orthorhombic InSc2YN4 (Pmm2), with +2% equibiaxial strain parallel to (001) in the ordered crystal's frame by PBE0 => calculated widest gap near the Fermi level 2.490 eV, calculated gap between filled and empty levels 2.490 eV
trigonal SnSi5C6 (P3m1), P-on-C substitution (P_C) (site 2 of 6), substituted fraction x = 1/24 by HSE06 hybrid DFT => calculated widest gap near the Fermi level 0.946 eV, calculated gap between filled and empty levels 0.000 eV
CuPt-ordered GaP0.5As0.5 by HSE06@PBE => calculated widest gap near the Fermi level 1.455 eV, calculated gap between filled and empty levels 1.455 eV; vs lab value: GaP0.5As0.5 (alloy, F-43m): band gap 2.05 eV
monoclinic Ga5InP6 (Cm), neutral In-on-P antisite defect (In_P) (site 1 of 4), cell size N_atoms = 36 by HSE06+D3(BJ) (remark: doubtful: the moment doesn't fit the electron count, so bands are partly filled on this k-mesh) => calculated widest gap near the Fermi level 0.450 eV, calculated gap between filled and empty levels 0.000 eV, net spin moment of the cell 1 μB, largest spin moment on one atom 0.072 μB
trigonal ordered AlP0.5As0.5 (P3m1) by DFT (PBEsol) => calculated widest gap near the Fermi level 1.499 eV, calculated gap between filled and empty levels 1.499 eV
Cs3Rb3Cl3IBr2 (Cmm2), Te substituting for Br, 1 in 6 by HSE06 hybrid DFT => calculated widest gap near the Fermi level 2.949 eV, calculated gap between filled and empty levels 0.941 eV, net spin moment of the cell 1 μB, largest spin moment on one atom 0.662 μB
monoclinic Rb2GeS3 (C2/m) by HSEsol => calculated widest gap near the Fermi level 3.284 eV, calculated gap between filled and empty levels 3.284 eV
orthorhombic ordered Ge0.5Si0.5O2 (C2221), Al-on-Ge substitution (Al_Ge), substituted fraction x = 1/4 by DFT (PBE) => calculated widest gap near the Fermi level 4.406 eV, calculated gap between filled and empty levels 0.055 eV
kesterite copper zinc tin selenide by DFT-LDA => calculated widest gap near the Fermi level 0.477 eV, calculated gap between filled and empty levels 0.025 eV; vs lab value: band gap 1.0 eV (direct)
orthorhombic Al3NPAs (Imm2), neutral Al-on-P antisite defect (Al_P), cell size N_atoms = 30 by r2SCAN meta-GGA => calculated widest gap near the Fermi level 0.491 eV, calculated gap between filled and empty levels 0.305 eV
BiSbTe3, Sn-on-Sb substitution (Sn_Sb) in a sheet, substituted fraction x = 1/4 by HSE03 => calculated widest gap near the Fermi level 0.699 eV, calculated gap between filled and empty levels 0.000 eV
trigonal aluminium antimonide (P3m1), Sn-on-Al substitution (Sn_Al), substituted fraction x = 1/18 by DFT (PBE) => calculated widest gap near the Fermi level 0.384 eV, calculated gap between filled and empty levels 0.000 eV; vs lab value: undoped AlSb (zincblende, F-43m): band gap 1.6 eV (0 K)